{"formula": "HfZr2TiN4", "sg": "C2/m, #12", "case": "Vac_N⁰ (next to 1 Hf, 2 Ti and 3 Zr), cell size N_atoms = 32", "xc": "DFT-r2SCAN", "avg. 1NN radial relaxation around the defect (+ outward, − inward) [Å]": 0.072, "greatest distance moved by any host atom [Å]": 0.132}